Calculated properties

We ran G₀W₀@r²SCAN (with r²SCAN's spin-orbit coupling added) on rhombohedral ordered Mg0.5Hg0.5O (space group R-3m) and found that its computed G0W0+SOC direct band gap is 4.00 eV and its computed difference between the direct and fundamental band gaps (G0W0+SOC) is 0.55 eV.